Simulation summary

Formula	Symmetry	Case	Theory	Electronic density of states near the Fermi level (within about 0.2 eV) [states/eV per atom]	Average vF [10⁵ m/s]
Heusler ZrPd2Al	Fm-3m	+2% biaxial strain in the (001) plane	PBEsol+SOC	0.691	3.832
Pt3Al	Pm-3m	-2.4% biaxial strain in the (001) plane	MS2	0.633	3.875